DFT results

* an interstitial N2 molecule in amorphous In-Ga oxide (In:Ga = 1:1), mean over sites beside voids: r2SCAN + transition-state theory (remark: a learned potential made the glass; not checked against measurements; a lower hop is often missed; one hop doesn't show how mobile it is) decimal logarithm of the lowest-barrier N2 hopping rate per second at 100 °C, charge 0 -15.4, decimal logarithm of the lowest-barrier N2 hopping rate per second at 250 °C, charge 0 -7.4, decimal logarithm of the lowest-barrier N2 hopping rate per second at 400 °C, charge 0 -3.0
* MoBr4* → MoBr3* + Br* step on Si-terminated Mo3Si(110) at a CH3 precoverage of 7.4 nm⁻², simulation cell of 1.35 nm² in the surface plane: harmonic transition-state theory on rev-vdW-DF2 (remark: this method missed its lab check on clean surfaces' barriers; the layer has a lower arrangement that the search missed; the barrier may be far too high, as the top wasn't joined to the reactant; any barrier to entering the layer is left out; no saddle, as the path falls straight to the products; may be too fast, as any rise to the separated fragments isn't counted) base-10 logarithm of the reaction probability per incident gas molecule at 300 °C, if not blocked by the layer -9.7
* gas-phase dissociation Pd(OH)(Me-amd)⁺ → Pd(OH)⁺ + Me-amd, Me-amd: N,N'-dimethylacetamidinato: ωB97M-V//ωB97X-D3(BJ) (remark: not checked against measurements) dissociation energy at 0 K 3.94 eV
* homogeneous gas-phase protolytic reaction between Ga(CH3)2F and HF producing Ga(CH3)F2 and CH4: ωB97X-D3(BJ) reacting Ga-C bond length in reactant 1 1.95 angstrom, BO_Mayer(Ga–C) of the reacting bond in reactant 1 1.07, Hirshfeld partial charge on the Ga atom of the first reactant 0.59 e, R_H–F (reacting bond in reactant 2) 0.93 angstrom, H-F Mayer BO (reacting bond, reactant 2) 0.97
* monoclinic HfO2 [P2_1/c], W–vacancy defect pair (WHf–VHf), spin magnetic moments of 2 and 1 μB in charge states +2 and +1, respectively: HSE06 (remark: the same atoms are lower as another defect; the pair isn't bound at some charges) (+/2+) double donor level above the valence band 0.91 eV, (+/2+) double donor level below the conduction band 4.81 eV
* a-In–Ga–Zn–O with cation ratio In:Ga:Zn = 1:2:1, O atom (bonded to 2 Ga and 1 Zn at 1.84 to 2.02 Å), no defects, quench #6: HSE06 on r2SCAN geometries (remark: such values missed their lab check; a learned potential made the glass) C_Q(¹⁷O) 4.30 MHz
* amorphous In-Ga-Zn oxide (In:Ga:Zn = 2:3:1), O atom (bonded to 1 In and 2 Ga at 1.83 to 2.18 Å) (the higher in coupling of 2 such), defect-free, quenched sample 7: r²SCAN (remark: such values missed their lab check; a learned potential made the glass) C_Q(¹⁷O) 3.96 MHz, asymmetry parameter of the nuclear quadrupole interaction 0.46
* gas-phase protolysis transition state [RuF5···(CH3)3CNH2]‡ leading to Ru((CH3)3CNH)F4 + HF, on the doublet surface: ωB97X-D3(BJ) (remark: spin-contaminated) absolute frequency of the imaginary mode 571 1/cm, Hirshfeld charge of the first reactant fragment -0.22 e, N_α − N_β on the first reactant fragment 1.03
* reaction Al(CH3CH(CH2)CH3)(iPr-amd)* → Al(iPr-amd)* + CH3CH(CH2)CH3* on Al-terminated NiAl(100), iPr-amd: N,N'-diisopropylacetamidinate: RPBE//rev-vdW-DF2 activation energy from the adsorbed reactant 1.50 eV
* the transition state for diffusion of N into the Si-terminated NiSi2(111) surface, the most weakly bound atom of an adsorbed layer of 5.9 N atoms/nm² (3 per cell), with the others left on the surface, between its most stable site up to 2.58 Å deep and that 2.58 to 5.16 Å deep: rev-vdW-DF2 (remark: the layer reconstructs the surface, and other reconstructions may be lower; a whole plane shifted sideways, so it may depend on the slab's size) vertical offset of N above the highest atoms of the clean substrate -1.98 angstrom, r(N–nearest Si) 1.71 angstrom, r(N–nearest Ni) 2.03 angstrom, minimum separation between this N and the remaining N adatoms 4.39 angstrom, atoms-in-molecules (AIM) charge of nitrogen -1.82 e
* YAG (Y3Al5O12) [Ia-3d], Cu on Y's site, in the growth that favours it most, with chemical potentials relative to the elements of -0.47 eV for Cu and -8.43 eV for Y: r2SCAN with HSE06 band edges (remark: not checked against measurements) defect formation energy at the valence band maximum (q = 0) 2.81 eV, defect formation energy at the valence band maximum (q = -1) 4.47 eV, defect formation energy at the valence band maximum (q = -2) 8.55 eV, midgap formation energy 1.35 eV
* m-phase Hf0.75Zr0.25O2 (P21/c) with a titanium content of 3.12% of all cations, 0 GPa, Hf23Zr8TiO64 quasirandom supercell, single configuration: PBEsol ⟨ε^S⟩, static relative permittivity 19.4, ε_min^S (static, smallest principal value) 15.8, ε_2^S (static, ε_1^S ≤ ε_2^S ≤ ε_3^S, principal values) 20.1, highest principal component of the static clamped-strain permittivity 22.4